As measured, CuInSe2 (I-42d) has an electron affinity of 4.58 eV. When a (110)-oriented α-CuInSe2 surface (8.3 Å thick layer) is calculated with PBE+D4, the electron affinity is 4.4 eV. When a (11-20)-oriented V2CP MAX phase surface (6.1 Å thick layer) is calculated with DFT-PBEsol, the surface energy per unit area is 2.9 J m-2. We ran DFT-PBE on a (11-20)-oriented Ga2NP surface (R3m) (3.6 Å thick layer) and found that its electron affinity is 3.4 eV. When In2SiGeO7 (Cm) is calculated with DFT (LDA) (remark: doubtful), the lattice parameter a is 6.513 angstrom and the mean bond length at the Ge site for 4-fold coordination is 1.749 angstrom. When SrSnS3 (strontium tin sulfide) (Pnma) is calculated with DFT-PBEsol, the atomic volume is 22 Å³ per atom. We ran DFT-PBE on the (100) face of RuCoSi2 (ruthenium cobalt silicide) (P21) (4.6 Å thick layer) and found that its surface energy per unit area is 2.4 J m-2. When a (010)-oriented InGaPAs surface (Cm) (6.2 Å thick layer) is calculated with DFT-PBE, the surface energy per unit area is 0.5 J m-2. When GaAlNP (Pmn21) is calculated with DFT (r2SCAN), the θ_D from elastic constants is 554.6 K. When a neutral Sn-on-Mg antisite defect in Mg3Sn intermetallic (P63/mmc) (supercell of 24 atoms, under tin-rich conditions) is calculated with DFT (LDA) (remark: doubtful: it includes the strain energy of another functional's geometry), the E_f is -0.2 eV. When a neutral Si self-interstitial in Ge5Si (Imm2) (biaxial ε_∥ = -0.75% on (001), 54 atoms/cell) is calculated with DFT-PBEsol, the computed gap between the highest occupied and lowest unoccupied levels is 0.000 eV. When TiTaAl2 intermetallic (Pmmm) is calculated with DFT-PBEsol, the lattice parameter a is 2.812 angstrom, the unit-cell parameter b is 4.069 angstrom and the lattice parameter c is 5.606 angstrom. We ran DFT-PBEsol on the (010) face of NbIrSi (niobium iridium silicide) (Pnma) (7.6 Å thick layer) and found that its work function Φ is 4.8 eV. We ran DFT (LDA) on an atomically thin sheet of HfVTe4 (hafnium vanadium telluride) (P2/m) (1L nanosheet) and found that its density of states within about 0.2 eV of the Fermi energy is 0.596 states/eV per atom, its spin polarisation in the vicinity of the Fermi level is 63.96 % and its maximum local spin moment is 1.308 Bohr magnetons. When the neutral O vacancy (3-fold site) in ZnCdTi2O6 (zinc cadmium titanium oxide) (R3) (relative to the pure elements, supercell of 40 atoms) is calculated with r2SCAN+D3(BJ)-ATM (remark: doubtful: it includes the strain energy of another functional's geometry), the E_f is 5.2 eV. When a neutral Al self-interstitial in AlCl3 (aluminum chloride) (R-3c) (supercell of 32 atoms, under chlorine-rich conditions) is calculated with SCAN (remark: doubtful: it includes the strain energy of another functional's geometry), the E_f is 9.9 eV. We ran WC on Sn6Ge3PbSi2 (C2) and found that its computed energy gap is 0.0 eV. We ran DFT-PBEsol on Cd replacing Al in ScGa2AlN4 (scandium gallium aluminum nitride) (P-42m) (1 in every 4 substituted) and found that its net μ_spin per cell is 1 Bohr magnetons and its maximum local spin moment is 0.114 Bohr magnetons. When V substituting for Ge (4-fold site) in gamma-Ge3N4 (Fd-3m) (1 in 12) is calculated with DFT-PBEsol, the net μ_spin per cell is 1 Bohr magnetons and the maximum local spin moment is 0.854 Bohr magnetons. When a (100)-oriented HfGeO4 surface (Cmmm) (9.8 Å thick layer) is calculated with optB86b-vdW, the ionisation energy is 7.9 eV. In the lab, MgO (Fm-3m) shows an electron affinity of 1 eV. When a (001)-oriented rock-salt MgO surface (10.4 Å thick layer) is calculated with DFT (LDA), the electron affinity is 1.7 eV. When Lu2GaAlO6 (lutetium gallium aluminum oxide) (C2/m) is calculated with DFT-PBE, the crystal density is 8.054 g/cm^3, the mean nearest-neighbour distance is 1.988 angstrom, the lattice parameter a is 11.49 angstrom, the unit-cell parameter b is 3.200 angstrom, the lattice parameter c is 6.096 angstrom and the conventional unit-cell parameter β is 93.14 °. We ran DFT (LDA) on the (10-10) face of TaMoN2 (tantalum molybdenum nitride) (P-3m1) (4.9 Å thick layer) (remark: doubtful) and found that its density of states within about 0.2 eV of the Fermi energy is 0.382 states/eV per atom. We ran RPBE+D3 on In4SbAs3 (P-43m) and found that its atomic volume is 31 Å³ per atom. In the lab, HfO2 (phase not stated) shows an electron affinity of 2.7 eV. We ran DFT-PBE on a (001)-oriented anatase HfO2 surface (13.1 Å thick layer) and found that its electron affinity is 2.3 eV. We ran DFT-PBE on BaPbSr2Sn4O12 (I4/mmm) and found that its ΔE_f is -2.0 eV per atom. We ran AM05 on a (111) film of CuNi3 (about 8 Å thick) and found that its total magnetic moment per atom is 0.4 μB per atom. When the (010) face of HfZrO4 (hafnium zirconium oxide) (Pc) (10.1 Å thick layer) is calculated with DFT-PBEsol, the computed energy gap is 3.3 eV. We ran DFT-PBE on SnPbGeSiO8 (Pmmm) (remark: doubtful: the gap is so narrow that the bands may be crossed or inverted) and found that its computed energy gap is 0.1 eV. We ran PBE+D3 on P replacing Sn in SrGaSnH (strontium gallium tin hydride) (P3m1) (1 in every 9 substituted) (remark: doubtful) and found that its net μ_spin per cell is 0.000 Bohr magnetons and its maximum local spin moment is 0.000 Bohr magnetons. When Zr2ScRu3P3 (zirconium scandium ruthenium phosphide) (Amm2) is calculated with DFT-PBE, the atomic volume is 15 Å³ per atom. When SrCdF4 (P4/mmm) is calculated with LDA (VWN) (remark: doubtful), the m_h* (harmonic average over directions) is 1.928 mₑ. When Pb4SnS5 (lead tin sulfide) (Immm) is calculated with DFT (LDA), the atomic volume is 25 Å³ per atom.